1. copper zinc gallium selenide CuZn2GaSe4 (space group I-4): HSE06 magnetic moment 0.0 μB per atom